| Formula | Case | Functional | Remark | log10 of the relative uptake rate on Ru(0001) versus SiOCH at 150 °C | log10 of the relative uptake rate on Ru(0001) versus SiOCH at 250 °C | log10 of the relative uptake rate on Ru(0001) versus SiOCH at 350 °C |
|---|---|---|---|---|---|---|
| pristine Ru(0001) against a methylated amorphous SiO2 model of SiOCH bearing 2.8 Si-CH3 and 1.4 OH groups per nm² | initial uptake of RuO4 after the inhibitor N,N-dimethylaniline (100 Pa; a full layer wherever it stays), precursor partial pressure 10 Pa | transition-state theory on r2SCAN+rVV10 (no better than guessing on published processes) | this method missed its lab check on sticking probabilities; first steps on ideal surfaces, not a film's selectivity; one patch of a glass that a learned potential made; the slab may have a lower form; this approach missed its lab check on selectivity; uptake on Ru(0001) may be too high; uptake on SiOCH may be too low | 13.2 | 11.5 | 10.2 |